Task: estimate the DFT (r2SCAN) result for a freestanding nanowire (growth direction [111], diameter 1.58 nm) of Al (Fm3̄m, cubic) (85 atoms per period) (remark: not checked against measurements).
Answer: per-atom excess energy E_exc vs. bulk (0 K) 0.290 eV/atom and effective surface energy γ_eff at 0 K (excess energy per nominal area) 1.16 J m⁻²

Q: What does PBEsol ΔSCF on HSE06 geometries give for an O atom (bonded to 3 Zr at 2.04 to 2.10 Å; 6.1 Å into the amorphous ZrO2 from the interface) in a stack of amorphous ZrO₂ film on amorphous SiO₂ (remark: atoms' shifts narrowly missed their lab check; one small model of the interface)?
A: The O 1s binding energy shift relative to the average inside the amorphous ZrO₂ is -0.05 eV, the initial-state (IS) term of the O 1s core-level shift (CLS) with the mean line inside the amorphous ZrO₂ taken as zero is -0.04 eV and the electronic relaxation contribution to the O 1s BE shift from the average over interior oxygen atoms of the amorphous ZrO₂ is -0.01 eV.